Task: estimate the BEEF-vdW result for tetragonal VMo2SiN2 [P4mm, No. 99].
Answer: calculated band gap Eg 0.0 eV

Q: What does PBEsol+DMFT give for orthorhombic Ni3Ge [Imma, No. 74] (with the lattice vectors of Pt3Ge)?
A: The calculated band gap Eg is 0.0 eV.

Task: estimate the DFT (r2SCAN) result for monoclinic ZnAl2HfN4 [Pm, No. 6].
Answer: calculated band gap Eg 2.9 eV

Q: What does rVV10 give for tetragonal NbAlMo6 [P4/mmm, No. 123] (under biaxial strain of +4.5% in the (001) plane)?
A: The calculated band gap Eg is 0.0 eV.

Q: What does PBEsol+DMFT give for trigonal BaMoAsO6 [P-31m, No. 162]?
A: The calculated band gap Eg is 0.0 eV.

Q: What does HSE06+D3 give for monoclinic GeIBr2 [C2/m, No. 12] (external pressure of 2 GPa)?
A: The calculated band gap Eg is 3.0 eV.

Q: What does DFT (PBEsol) give for monoclinic BaZrPbO5 [C2/c, No. 15]?
A: The calculated band gap Eg is 1.1 eV.

Q: What does hybrid DFT (HSE06) give for monoclinic CZTS [C2, No. 5]?
A: The calculated band gap Eg is 1.4 eV.